Relaxed structures from a DFT study of As at the Σ7 (21-30)[0001] symmetric tilt grain boundary in hcp Ru

They can include metastable forms and reference structures, such as a clean host or a free molecule. Learned potentials proposed many of the starting structures, and made any amorphous part.

A periodic cell (AsRu95), relaxed in r2SCAN:
96
Lattice="10.8164 0 0 -5.4082 9.3673 0 0 0 12.787" pbc="T T T"
As -0.001 1.559 1.064
Ru 2.737 1.572 1.065
Ru 5.406 1.558 1.064
Ru 8.076 1.572 1.064
Ru -1.381 3.923 1.064
Ru 1.378 3.925 1.064
Ru 4.053 3.901 1.064
Ru 6.76 3.901 1.065
Ru -2.703 6.246 1.064
Ru -0.001 6.24 1.064
Ru 2.699 6.246 1.065
Ru 5.407 6.247 1.065
Ru -4.052 8.551 1.065
Ru -1.356 8.587 1.064
Ru 1.353 8.587 1.064
Ru 4.049 8.551 1.064
Ru 1.357 0.777 3.217
Ru 4.057 0.781 3.2
Ru 6.756 0.781 3.2
Ru 9.456 0.778 3.216
Ru -0.002 3.13 3.216
Ru 2.705 3.125 3.199
Ru 5.406 3.123 3.2
Ru 8.106 3.124 3.199
Ru -1.356 5.466 3.2
Ru 1.352 5.466 3.199
Ru 4.054 5.465 3.2
Ru 6.758 5.465 3.2
Ru -2.705 7.804 3.199
Ru -0.003 7.806 3.196
Ru 2.702 7.804 3.2
Ru 5.406 7.802 3.2
Ru -0.002 1.561 5.319
Ru 2.706 1.561 5.33
Ru 5.407 1.561 5.33
Ru 8.106 1.561 5.33
Ru -1.357 3.905 5.329
Ru 1.352 3.905 5.33
Ru 4.051 3.9 5.326
Ru 6.761 3.901 5.326
Ru -2.706 6.245 5.33
Ru -0.002 6.244 5.326
Ru 2.701 6.245 5.329
Ru 5.406 6.247 5.327
Ru -4.057 8.582 5.33
Ru -1.355 8.586 5.326
Ru 1.349 8.586 5.326
Ru 4.053 8.582 5.329
Ru 1.347 0.782 7.458
Ru 4.056 0.781 7.458
Ru 6.756 0.781 7.458
Ru 9.464 0.781 7.457
Ru -0.003 3.121 7.458
Ru 2.699 3.121 7.458
Ru 5.406 3.124 7.458
Ru 8.111 3.121 7.457
Ru -1.356 5.465 7.458
Ru 1.351 5.465 7.458
Ru 4.055 5.464 7.458
Ru 6.758 5.463 7.458
Ru -2.706 7.805 7.458
Ru -0.003 7.806 7.458
Ru 2.701 7.805 7.457
Ru 5.405 7.808 7.458
Ru -0.002 1.561 9.596
Ru 2.706 1.561 9.585
Ru 5.405 1.561 9.585
Ru 8.107 1.561 9.586
Ru -1.357 3.905 9.586
Ru 1.352 3.905 9.586
Ru 4.052 3.9 9.589
Ru 6.761 3.9 9.59
Ru -2.706 6.245 9.585
Ru -0.002 6.244 9.59
Ru 2.702 6.244 9.585
Ru 5.407 6.247 9.589
Ru -4.057 8.582 9.586
Ru -1.353 8.586 9.59
Ru 1.35 8.586 9.59
Ru 4.053 8.582 9.586
Ru 1.357 0.778 11.698
Ru 4.056 0.781 11.715
Ru 6.755 0.781 11.715
Ru 9.456 0.777 11.698
Ru -0.003 3.13 11.699
Ru 2.705 3.124 11.715
Ru 5.406 3.122 11.716
Ru 8.107 3.125 11.717
Ru -1.356 5.466 11.716
Ru 1.352 5.465 11.715
Ru 4.054 5.465 11.715
Ru 6.758 5.465 11.716
Ru -2.705 7.804 11.715
Ru -0.002 7.806 11.719
Ru 2.702 7.804 11.716
Ru 5.406 7.802 11.716

A periodic cell (AsRu96), relaxed in r2SCAN:
97
Lattice="10.8164 0 0 -5.4082 9.3673 0 0 0 12.787" pbc="T T T"
Ru 2.74 1.567 1.077
Ru 5.425 1.552 1.069
Ru 8.109 1.566 1.075
Ru -1.333 3.918 1.068
Ru 1.365 3.92 1.068
Ru 4.069 3.899 1.069
Ru 6.779 3.899 1.067
Ru -2.669 6.23 1.067
Ru 0.016 6.239 1.065
Ru 2.7 6.229 1.067
Ru 5.424 6.217 1.076
Ru -1.318 8.569 1.068
Ru 1.35 8.568 1.067
Ru 0.019 1.812 1.247
Ru -3.818 8.455 1.246
Ru 3.849 8.451 1.247
Ru 1.388 0.786 3.24
Ru 4.078 0.776 3.204
Ru 6.769 0.776 3.204
Ru 9.461 0.787 3.239
Ru 2.724 3.123 3.204
Ru 5.423 3.118 3.181
Ru 8.123 3.122 3.203
Ru -1.335 5.46 3.213
Ru 1.364 5.461 3.213
Ru 4.069 5.452 3.204
Ru 6.778 5.452 3.202
Ru 0.015 7.797 3.213
Ru 5.424 7.778 3.239
Ru 0.014 3.172 3.295
Ru -2.642 7.772 3.296
Ru 2.67 7.773 3.296
Ru 0.016 1.556 5.339
Ru 2.728 1.56 5.326
Ru 5.424 1.561 5.323
Ru 8.119 1.561 5.325
Ru -1.347 3.906 5.339
Ru 1.378 3.907 5.337
Ru 4.075 3.895 5.324
Ru 6.772 3.896 5.323
Ru -2.685 6.225 5.339
Ru 0.014 6.239 5.338
Ru 2.717 6.226 5.338
Ru 5.425 6.229 5.324
Ru -4.04 8.58 5.34
Ru -1.323 8.585 5.338
Ru 1.354 8.584 5.34
Ru 4.071 8.581 5.338
Ru 1.367 0.775 7.445
Ru 4.085 0.771 7.442
Ru 6.76 0.77 7.444
Ru 9.479 0.776 7.444
Ru 2.722 3.131 7.444
Ru 5.424 3.117 7.444
Ru 8.124 3.132 7.443
Ru 4.059 5.449 7.445
Ru 6.787 5.449 7.443
Ru 5.423 7.8 7.444
Ru 0.014 3.127 7.46
Ru -1.333 5.461 7.46
Ru 1.363 5.461 7.459
Ru -2.681 7.796 7.46
Ru 0.014 7.795 7.46
Ru 2.711 7.796 7.459
Ru 0.016 1.577 9.545
Ru 2.769 1.583 9.484
Ru 8.078 1.585 9.483
Ru 5.424 6.182 9.484
Ru -4.023 8.57 9.545
Ru 4.053 8.57 9.544
Ru 5.423 1.559 9.569
Ru -1.339 3.904 9.581
Ru 1.369 3.904 9.58
Ru 4.075 3.895 9.569
Ru 6.773 3.896 9.569
Ru -2.683 6.234 9.581
Ru 0.015 6.239 9.602
Ru 2.715 6.233 9.58
Ru -1.33 8.58 9.579
Ru 1.361 8.58 9.58
Ru 1.603 0.913 11.537
Ru 9.243 0.91 11.534
Ru 5.421 7.529 11.535
Ru 4.093 0.788 11.717
Ru 6.753 0.787 11.716
Ru 0.015 3.138 11.708
Ru 2.74 3.13 11.717
Ru 5.423 3.118 11.719
Ru 8.106 3.131 11.717
Ru 4.072 5.433 11.716
Ru 6.775 5.434 11.716
Ru -1.34 5.457 11.717
Ru 1.37 5.457 11.716
Ru -2.67 7.79 11.709
Ru 0.014 7.805 11.716
Ru 2.7 7.79 11.708
As -5.395 9.362 12.766

A periodic cell (AsRu107), relaxed in r2SCAN with the first 16 atoms held:
108
Lattice="4.2623 7.1544 0 -4.2623 7.1544 0 0 0 24.4834" pbc="T T T"
Ru 1.066 2.713 0.559
Ru -1.065 4.311 0.594
Ru 1.066 9.867 0.559
Ru -1.065 11.465 0.594
Ru -3.196 7.284 0.99
Ru 1.066 7.285 0.99
Ru -1.065 8.839 1.774
Ru 3.197 8.84 1.774
Ru 1.066 2.329 22.514
Ru 1.066 9.484 22.514
Ru -1.065 6.449 23.426
Ru 3.197 6.448 23.426
Ru 1.066 4.989 23.677
Ru 1.066 12.144 23.677
Ru -1.065 8.812 23.876
Ru 3.197 8.812 23.876
Ru 1.066 4.806 2.077
Ru 1.066 11.961 2.075
Ru -1.064 6.295 2.351
Ru 3.196 6.295 2.352
Ru 1.066 2.218 3.134
Ru 1.066 9.371 3.134
Ru -1.066 3.769 3.306
Ru -1.065 10.923 3.306
Ru -3.196 6.829 3.845
Ru 1.066 6.828 3.851
Ru -1.065 8.342 4.295
Ru 3.198 8.342 4.295
Ru 1.066 4.268 4.785
Ru 1.066 11.42 4.785
Ru -1.063 5.81 5.041
Ru 3.195 5.809 5.041
Ru 1.066 8.849 5.756
Ru -3.196 8.853 5.754
Ru -1.062 3.234 6.003
Ru -1.068 10.389 6.003
Ru -3.196 6.31 6.517
Ru 1.066 6.309 6.539
Ru -1.065 7.827 6.933
Ru 3.197 7.827 6.933
Ru 1.066 3.755 7.479
Ru 1.066 10.915 7.457
Ru -1.061 5.295 7.685
Ru -1.069 12.449 7.686
Ru 1.066 8.343 8.413
Ru -3.196 8.351 8.413
Ru -1.071 2.714 8.67
Ru -1.058 9.868 8.671
Ru -3.196 5.809 9.097
Ru 1.066 5.835 9.152
Ru -1.074 7.323 9.605
Ru 3.206 7.324 9.604
Ru 1.067 3.137 10.153
Ru 1.067 10.31 10.167
Ru -1.116 4.749 10.272
Ru -1.014 11.903 10.271
Ru 1.067 7.819 11.34
Ru -3.196 7.876 11.275
Ru -1.079 2.152 11.47
As 1.067 5.326 11.535
Ru -1.05 9.306 11.469
Ru -3.197 5.49 11.601
Ru 1.066 2.871 12.849
Ru -1.122 4.478 12.784
Ru -1.008 11.632 12.784
Ru 1.066 10.05 12.854
Ru -1.116 7.103 13.236
Ru 3.248 7.1 13.238
Ru 1.066 5.541 13.891
Ru -3.196 5.525 14.009
Ru -1.065 2.392 14.326
Ru -1.064 9.546 14.326
Ru 1.066 8.048 14.568
Ru -3.196 8.057 14.579
Ru -1.059 4.972 15.344
Ru -1.071 12.128 15.343
Ru 1.066 3.441 15.521
Ru 1.066 10.583 15.548
Ru -1.063 7.499 16.062
Ru 3.195 7.5 16.062
Ru -3.196 5.98 16.521
Ru 1.067 5.976 16.484
Ru -1.06 2.905 17.004
Ru -1.07 10.059 17.004
Ru -3.196 8.517 17.263
Ru 1.067 8.511 17.262
Ru -1.061 5.462 17.967
Ru 3.194 5.461 17.967
Ru 1.066 3.928 18.222
Ru 1.066 11.081 18.222
Ru -1.066 7.996 18.747
Ru 3.197 7.996 18.746
Ru 1.066 6.469 19.148
Ru -3.197 6.468 19.158
Ru -1.065 3.391 19.681
Ru -1.065 10.545 19.681
Ru 1.066 1.862 19.904
Ru 1.066 9.013 19.905
Ru -1.064 5.93 20.631
Ru 3.196 5.931 20.632
Ru 1.066 4.4 20.912
Ru 1.066 11.555 20.915
Ru -1.065 8.491 21.339
Ru 3.197 8.491 21.339
Ru -3.197 6.969 21.791
Ru 1.066 6.968 21.79
Ru -1.065 3.909 22.398
Ru -1.065 11.063 22.398

A periodic cell (AsRu107), relaxed in r2SCAN with the first 16 atoms held:
108
Lattice="4.2623 7.1544 0 -4.2623 7.1544 0 0 0 24.4834" pbc="T T T"
Ru 1.066 2.713 0.559
Ru -1.065 4.311 0.594
Ru 1.066 9.867 0.559
Ru -1.065 11.465 0.594
Ru -3.196 7.284 0.99
Ru 1.066 7.285 0.99
Ru -1.065 8.839 1.774
Ru 3.197 8.84 1.774
Ru 1.066 2.329 22.514
Ru 1.066 9.484 22.514
Ru -1.065 6.449 23.426
Ru 3.197 6.448 23.426
Ru 1.066 4.989 23.677
Ru 1.066 12.144 23.677
Ru -1.065 8.812 23.876
Ru 3.197 8.812 23.876
Ru 1.066 4.825 2.072
Ru 1.066 11.98 2.071
Ru -1.065 6.313 2.342
Ru 3.197 6.314 2.343
Ru 1.066 2.266 3.134
Ru 1.066 9.419 3.134
Ru -1.065 3.808 3.305
Ru -1.065 10.963 3.305
Ru -3.196 6.88 3.838
Ru 1.066 6.88 3.839
Ru -1.065 8.404 4.301
Ru 3.197 8.404 4.301
Ru 1.066 4.338 4.78
Ru 1.066 11.493 4.778
Ru -1.064 5.879 5.049
Ru 3.196 5.879 5.05
Ru 1.066 1.792 5.745
Ru 1.066 8.942 5.744
Ru -1.065 3.322 5.994
Ru -1.065 10.476 5.994
Ru -3.196 6.406 6.532
Ru 1.066 6.407 6.542
Ru -1.065 7.935 6.92
Ru 3.197 7.935 6.92
Ru 1.066 3.864 7.454
Ru 1.066 11.017 7.454
Ru -1.061 5.395 7.712
Ru 3.193 5.396 7.712
Ru -3.197 8.465 8.406
Ru 1.066 8.46 8.409
Ru -1.061 2.852 8.672
Ru -1.07 10.006 8.672
Ru -3.196 5.932 9.146
Ru 1.065 5.931 9.186
Ru -1.064 7.455 9.616
Ru 3.196 7.454 9.616
Ru 1.066 10.534 10.13
Ru 1.066 3.395 10.153
Ru -1.059 4.926 10.326
Ru -1.072 12.079 10.325
Ru -3.197 8.03 11.105
Ru 1.066 8.015 11.115
Ru -1.066 2.358 11.355
Ru -1.065 9.512 11.355
Ru -3.197 5.493 11.652
Ru 1.066 5.498 11.771
Ru -1.121 7.084 12.46
Ru 3.253 7.086 12.462
Ru 1.066 2.865 12.822
Ru 1.066 10.042 12.819
Ru -1.123 4.466 12.887
Ru -1.008 11.621 12.887
As 1.065 5.393 14.132
Ru -3.196 5.523 14.051
Ru -1.077 2.181 14.215
Ru -1.053 9.335 14.214
Ru -3.196 7.903 14.445
Ru 1.065 7.862 14.376
Ru -1.11 4.83 15.395
Ru -1.021 11.984 15.394
Ru 1.065 3.211 15.514
Ru 1.065 10.387 15.506
Ru -1.073 7.392 16.089
Ru 3.205 7.391 16.087
Ru 1.066 5.907 16.528
Ru -3.197 5.885 16.567
Ru -1.071 2.801 17.003
Ru -1.059 9.955 17.003
Ru -3.197 8.434 17.258
Ru 1.066 8.424 17.258
Ru -1.062 5.388 17.997
Ru 3.194 5.388 17.997
Ru 1.066 3.845 18.202
Ru 1.066 11.006 18.223
Ru -1.067 7.918 18.735
Ru 3.198 7.918 18.735
Ru -3.196 6.402 19.174
Ru 1.066 6.402 19.154
Ru -1.063 3.326 19.673
Ru -1.068 10.48 19.673
Ru 1.066 1.791 19.899
Ru 1.066 8.942 19.895
Ru -1.063 5.886 20.642
Ru 3.195 5.886 20.642
Ru 1.066 4.359 20.908
Ru 1.066 11.511 20.909
Ru -1.065 8.453 21.346
Ru 3.197 8.452 21.346
Ru -3.196 6.941 21.795
Ru 1.066 6.939 21.793
Ru -1.065 3.893 22.4
Ru -1.065 11.047 22.4

A periodic cell (AsRu107), relaxed in r2SCAN with the first 16 atoms held:
108
Lattice="4.2623 7.1544 0 -4.2623 7.1544 0 0 0 24.4834" pbc="T T T"
Ru 1.066 2.713 0.559
Ru -1.065 4.311 0.594
Ru 1.066 9.867 0.559
Ru -1.065 11.465 0.594
Ru -3.196 7.284 0.99
Ru 1.066 7.285 0.99
Ru -1.065 8.839 1.774
Ru 3.197 8.84 1.774
Ru 1.066 2.329 22.514
Ru 1.066 9.484 22.514
Ru -1.065 6.449 23.426
Ru 3.197 6.448 23.426
Ru 1.066 4.989 23.677
Ru 1.066 12.144 23.677
Ru -1.065 8.812 23.876
Ru 3.197 8.812 23.876
Ru 1.066 4.808 2.071
Ru 1.066 11.963 2.068
Ru -1.065 6.295 2.336
Ru 3.196 6.295 2.337
Ru 1.066 2.22 3.131
Ru 1.066 9.373 3.129
Ru -1.066 3.772 3.299
Ru -1.065 10.926 3.298
Ru -3.196 6.83 3.825
Ru 1.066 6.831 3.833
Ru -1.064 8.343 4.287
Ru 3.197 8.344 4.287
Ru 1.066 4.275 4.767
Ru 1.066 11.427 4.768
Ru -1.063 5.816 5.027
Ru 3.196 5.816 5.027
Ru -3.196 8.852 5.741
Ru 1.066 8.853 5.742
Ru -1.066 3.235 5.984
Ru -1.063 10.389 5.984
Ru -3.196 6.324 6.503
Ru 1.066 6.323 6.514
Ru -1.059 7.838 6.925
Ru 3.191 7.838 6.925
Ru 1.066 3.757 7.441
Ru 1.066 10.915 7.446
Ru -1.065 5.287 7.65
Ru -1.065 12.442 7.65
Ru -3.196 8.362 8.37
Ru 1.066 8.371 8.421
Ru -1.074 2.738 8.671
Ru -1.056 9.892 8.67
Ru -3.195 5.781 9.053
Ru 1.067 5.792 9.095
Ru -1.058 7.313 9.603
Ru 3.19 7.312 9.604
Ru 1.066 3.297 10.111
Ru 1.066 10.398 10.159
Ru -1.066 4.784 10.255
Ru -1.065 11.938 10.254
As -3.196 8.097 11.12
Ru 1.066 7.913 11.272
Ru -1.082 2.216 11.457
Ru -1.049 9.37 11.459
Ru 1.065 5.53 11.612
Ru -3.202 5.721 11.572
Ru -1.087 4.513 12.793
Ru 1.066 10.077 12.846
Ru -1.044 11.668 12.793
Ru 1.066 2.974 12.891
Ru -1.03 7.048 13.289
Ru 3.162 7.048 13.29
Ru -3.195 5.521 13.997
Ru 1.066 5.483 14.011
Ru -1.066 2.401 14.315
Ru -1.064 9.555 14.314
Ru -3.197 8.061 14.63
Ru 1.065 8.072 14.588
Ru -1.073 4.959 15.374
Ru -1.057 12.113 15.374
Ru 1.066 10.575 15.55
Ru 1.066 3.417 15.562
Ru -1.058 7.505 16.08
Ru 3.191 7.505 16.08
Ru -3.196 5.986 16.523
Ru 1.066 5.985 16.523
Ru -1.068 2.896 17.026
Ru -1.062 10.051 17.026
Ru -3.196 8.505 17.28
Ru 1.066 8.508 17.279
Ru -1.065 5.462 17.983
Ru 3.197 5.462 17.983
Ru 1.066 3.927 18.238
Ru 1.066 11.08 18.236
Ru -1.065 7.992 18.762
Ru 3.196 7.992 18.762
Ru -3.196 6.466 19.17
Ru 1.066 6.466 19.171
Ru -1.066 3.39 19.69
Ru -1.065 10.544 19.69
Ru 1.066 1.859 19.913
Ru 1.066 9.014 19.914
Ru -1.065 5.928 20.646
Ru 3.197 5.928 20.645
Ru 1.066 4.399 20.922
Ru 1.066 11.554 20.922
Ru -1.065 8.488 21.347
Ru 3.197 8.488 21.347
Ru -3.196 6.968 21.799
Ru 1.066 6.968 21.798
Ru -1.065 3.906 22.403
Ru -1.065 11.061 22.404

A periodic cell (AsRu107), relaxed in r2SCAN with the first 16 atoms held:
108
Lattice="4.2623 7.1544 0 -4.2623 7.1544 0 0 0 24.4834" pbc="T T T"
Ru 1.066 2.713 0.559
Ru -1.065 4.311 0.594
Ru 1.066 9.867 0.559
Ru -1.065 11.465 0.594
Ru -3.196 7.284 0.99
Ru 1.066 7.285 0.99
Ru -1.065 8.839 1.774
Ru 3.197 8.84 1.774
Ru 1.066 2.329 22.514
Ru 1.066 9.484 22.514
Ru -1.065 6.449 23.426
Ru 3.197 6.448 23.426
Ru 1.066 4.989 23.677
Ru 1.066 12.144 23.677
Ru -1.065 8.812 23.876
Ru 3.197 8.812 23.876
Ru 1.066 4.827 2.064
Ru 1.066 11.981 2.064
Ru -1.065 6.313 2.335
Ru 3.197 6.313 2.335
Ru 1.066 2.266 3.126
Ru 1.066 9.419 3.127
Ru -1.065 3.809 3.295
Ru -1.065 10.963 3.295
Ru -3.196 6.88 3.827
Ru 1.066 6.879 3.826
Ru -1.065 8.402 4.29
Ru 3.198 8.402 4.29
Ru 1.066 4.337 4.767
Ru 1.066 11.492 4.768
Ru -1.065 5.877 5.034
Ru 3.197 5.877 5.034
Ru 1.066 1.789 5.731
Ru 1.066 8.944 5.73
Ru -1.065 3.321 5.982
Ru -1.064 10.476 5.982
Ru -3.197 6.404 6.518
Ru 1.066 6.404 6.517
Ru -1.064 7.931 6.898
Ru 3.197 7.931 6.898
Ru 1.066 3.862 7.434
Ru 1.066 11.015 7.436
Ru -1.065 5.395 7.693
Ru 3.197 5.395 7.692
Ru -3.196 8.454 8.384
Ru 1.066 8.456 8.384
Ru -1.068 2.842 8.644
Ru -1.063 9.996 8.644
Ru -3.197 5.938 9.143
Ru 1.066 5.937 9.141
Ru -1.059 7.459 9.589
Ru 3.19 7.459 9.589
Ru 1.066 3.366 10.111
Ru 1.066 10.526 10.123
Ru -1.073 4.913 10.296
Ru -1.057 12.067 10.296
Ru -3.196 8.025 11.042
Ru 1.067 8.037 11.079
Ru -1.065 2.364 11.362
Ru -1.065 9.518 11.362
Ru 1.066 5.442 11.65
Ru -3.197 5.48 11.664
Ru -1.028 7.017 12.373
Ru 3.161 7.018 12.374
Ru 1.066 2.947 12.787
Ru 1.066 10.052 12.827
Ru -1.087 4.492 12.878
Ru -1.042 11.646 12.879
Ru 1.065 5.558 14.036
Ru -3.193 5.732 14.074
Ru -1.083 2.233 14.23
Ru -1.046 9.387 14.232
Ru 1.067 7.924 14.45
As -3.197 8.109 14.577
Ru -1.064 4.858 15.413
Ru -1.067 12.014 15.412
Ru 1.066 10.471 15.512
Ru 1.066 3.361 15.563
Ru -1.052 7.384 16.093
Ru 3.183 7.385 16.096
Ru -3.197 5.857 16.606
Ru 1.065 5.866 16.565
Ru -1.076 2.821 17.006
Ru -1.055 9.976 17.006
Ru -3.196 8.44 17.301
Ru 1.066 8.449 17.255
Ru -1.065 5.38 18.026
Ru 3.197 5.38 18.026
Ru 1.066 3.846 18.235
Ru 1.066 11.008 18.229
Ru -1.059 7.925 18.744
Ru 3.191 7.926 18.744
Ru -3.197 6.414 19.185
Ru 1.066 6.412 19.177
Ru -1.067 3.329 19.69
Ru -1.064 10.483 19.691
Ru 1.066 1.791 19.909
Ru 1.066 8.947 19.908
Ru -1.064 5.891 20.654
Ru 3.195 5.891 20.654
Ru 1.066 4.365 20.925
Ru 1.066 11.518 20.924
Ru -1.065 8.453 21.352
Ru 3.197 8.453 21.353
Ru -3.196 6.94 21.807
Ru 1.066 6.942 21.803
Ru -1.065 3.891 22.404
Ru -1.065 11.046 22.404

A periodic cell (AsRu107), relaxed in r2SCAN with the first 16 atoms held:
108
Lattice="4.2623 7.1544 0 -4.2623 7.1544 0 0 0 24.4834" pbc="T T T"
Ru 1.066 2.713 0.559
Ru -1.065 4.311 0.594
Ru 1.066 9.867 0.559
Ru -1.065 11.465 0.594
Ru -3.196 7.284 0.99
Ru 1.066 7.285 0.99
Ru -1.065 8.839 1.774
Ru 3.197 8.84 1.774
Ru 1.066 2.329 22.514
Ru 1.066 9.484 22.514
Ru -1.065 6.449 23.426
Ru 3.197 6.448 23.426
Ru 1.066 4.989 23.677
Ru 1.066 12.144 23.677
Ru -1.065 8.812 23.876
Ru 3.197 8.812 23.876
Ru 1.067 4.813 2.073
Ru 1.066 11.968 2.073
Ru -1.065 6.303 2.344
Ru 3.197 6.302 2.343
Ru 1.066 2.238 3.132
Ru 1.066 9.392 3.132
Ru -1.065 3.785 3.306
Ru -1.065 10.939 3.307
Ru -3.197 6.849 3.84
Ru 1.067 6.849 3.84
Ru -1.065 8.369 4.294
Ru 3.198 8.367 4.293
Ru 1.066 4.298 4.78
Ru 1.067 11.452 4.78
Ru -1.064 5.841 5.039
Ru 3.198 5.839 5.047
Ru -3.196 8.885 5.745
Ru 1.066 8.885 5.746
Ru -1.065 3.266 5.995
Ru -1.065 10.422 5.997
Ru -3.197 6.352 6.526
Ru 1.067 6.351 6.525
Ru -1.065 7.878 6.934
Ru 3.197 7.876 6.932
Ru 1.067 3.8 7.453
Ru 1.065 10.955 7.453
Ru -1.065 5.33 7.675
Ru -1.065 12.48 7.704
Ru -3.198 8.407 8.407
Ru 1.068 8.408 8.407
Ru -1.065 2.78 8.685
Ru -1.065 9.944 8.697
Ru -3.21 5.85 9.116
Ru 1.082 5.849 9.116
Ru -1.064 7.372 9.576
Ru 3.198 7.381 9.573
Ru 1.052 3.278 10.165
Ru 1.081 10.431 10.165
Ru -1.065 4.852 10.262
Ru -1.065 11.985 10.363
Ru -3.19 7.896 11.187
Ru 1.062 7.896 11.187
Ru -1.065 2.192 11.422
Ru -1.065 9.34 11.382
Ru -3.125 5.507 11.631
Ru 0.995 5.507 11.631
Ru 1.039 2.876 12.835
Ru -1.065 4.456 12.813
Ru 1.094 10.03 12.835
As -1.065 11.592 12.831
Ru 3.197 7.075 13.128
Ru -1.066 7.065 13.161
Ru -3.135 5.487 14.018
Ru 1.005 5.487 14.019
Ru -1.065 2.311 14.311
Ru -1.065 9.488 14.349
Ru 1.067 8.006 14.55
Ru -3.198 8.006 14.55
Ru -1.065 12.071 15.326
Ru -1.065 4.926 15.395
Ru 1.051 3.379 15.534
Ru 1.081 10.534 15.534
Ru -1.065 7.476 16.046
Ru 3.197 7.463 16.054
Ru -3.201 5.947 16.529
Ru 1.071 5.947 16.529
Ru -1.065 2.865 17.008
Ru -1.065 10.023 16.993
Ru -3.199 8.476 17.266
Ru 1.07 8.476 17.266
Ru -1.065 5.431 17.987
Ru 3.197 5.43 17.96
Ru 1.068 3.898 18.225
Ru 1.064 11.052 18.225
Ru -1.066 7.965 18.746
Ru 3.197 7.965 18.747
Ru -3.196 6.444 19.16
Ru 1.066 6.444 19.16
Ru -1.065 3.366 19.682
Ru -1.065 10.523 19.684
Ru 1.067 1.833 19.906
Ru 1.065 8.988 19.906
Ru -1.065 5.914 20.639
Ru 3.197 5.911 20.628
Ru 1.065 4.386 20.913
Ru 1.067 11.54 20.913
Ru -1.065 8.475 21.342
Ru 3.198 8.476 21.343
Ru -3.199 6.957 21.792
Ru 1.069 6.957 21.792
Ru -1.065 3.903 22.399
Ru -1.065 11.059 22.397

A periodic cell (AsRu107), relaxed in r2SCAN with the first 16 atoms held:
108
Lattice="4.2623 7.1544 0 -4.2623 7.1544 0 0 0 24.4834" pbc="T T T"
Ru 1.066 2.713 0.559
Ru -1.065 4.311 0.594
Ru 1.066 9.867 0.559
Ru -1.065 11.465 0.594
Ru -3.196 7.284 0.99
Ru 1.066 7.285 0.99
Ru -1.065 8.839 1.774
Ru 3.197 8.84 1.774
Ru 1.066 2.329 22.514
Ru 1.066 9.484 22.514
Ru -1.065 6.449 23.426
Ru 3.197 6.448 23.426
Ru 1.066 4.989 23.677
Ru 1.066 12.144 23.677
Ru -1.065 8.812 23.876
Ru 3.197 8.812 23.876
Ru 1.066 4.819 2.065
Ru 1.066 11.974 2.065
Ru -1.065 6.305 2.334
Ru 3.197 6.305 2.334
Ru 1.066 2.248 3.125
Ru 1.066 9.402 3.125
Ru -1.065 3.795 3.296
Ru -1.065 10.948 3.296
Ru -3.195 6.86 3.821
Ru 1.065 6.86 3.822
Ru -1.065 8.38 4.282
Ru 3.198 8.379 4.282
Ru 1.066 4.31 4.767
Ru 1.066 11.464 4.767
Ru -1.064 5.851 5.024
Ru 3.198 5.853 5.021
Ru -3.198 8.904 5.731
Ru 1.068 8.905 5.731
Ru -1.065 3.281 5.979
Ru -1.065 10.432 5.994
Ru -3.198 6.371 6.503
Ru 1.067 6.372 6.502
Ru -1.065 7.896 6.907
Ru 3.197 7.894 6.912
Ru 1.061 3.818 7.429
Ru 1.071 10.973 7.429
Ru -1.065 12.504 7.646
Ru -1.065 5.362 7.677
Ru -3.199 8.432 8.387
Ru 1.068 8.432 8.387
Ru -1.065 9.98 8.636
Ru -1.065 2.796 8.668
Ru -3.198 5.873 9.094
Ru 1.069 5.873 9.094
Ru -1.065 7.376 9.504
Ru 3.197 7.364 9.538
Ru 1.044 3.286 10.144
Ru 1.09 10.441 10.143
Ru -1.065 4.835 10.263
Ru -1.065 12.022 10.256
Ru -3.2 7.847 11.141
Ru 1.069 7.847 11.142
Ru -1.065 2.174 11.397
Ru -3.175 5.488 11.629
Ru 1.044 5.489 11.63
As -1.066 8.978 11.759
Ru -1.066 11.535 12.73
Ru 1.027 2.812 12.849
Ru -1.065 4.411 12.81
Ru 1.106 9.966 12.85
Ru -1.066 6.945 13.304
Ru 3.196 6.938 13.263
Ru -3.219 5.416 14.014
Ru 1.089 5.416 14.015
Ru -1.065 2.313 14.334
Ru -1.065 9.481 14.398
Ru -3.216 7.97 14.624
Ru 1.085 7.971 14.624
Ru -1.065 4.894 15.371
Ru -1.065 12.041 15.368
Ru 1.063 3.348 15.566
Ru 1.068 10.502 15.566
Ru -1.065 7.43 16.097
Ru 3.197 7.44 16.097
Ru -3.197 5.924 16.53
Ru 1.067 5.923 16.53
Ru -1.065 2.839 17.029
Ru -1.065 9.991 17.026
Ru -3.196 8.449 17.29
Ru 1.066 8.449 17.29
Ru -1.065 5.409 17.991
Ru 3.197 5.413 17.984
Ru 1.067 3.876 18.241
Ru 1.065 11.031 18.24
Ru -1.066 7.947 18.773
Ru 3.197 7.947 18.771
Ru -3.196 6.427 19.17
Ru 1.066 6.427 19.17
Ru -1.065 3.353 19.695
Ru -1.065 10.509 19.696
Ru 1.066 1.823 19.921
Ru 1.066 8.977 19.921
Ru -1.065 5.904 20.643
Ru 3.197 5.903 20.643
Ru 1.066 4.377 20.921
Ru 1.066 11.531 20.921
Ru -1.065 8.464 21.355
Ru 3.198 8.463 21.354
Ru -3.197 6.95 21.799
Ru 1.066 6.95 21.799
Ru -1.065 3.899 22.407
Ru -1.065 11.055 22.406
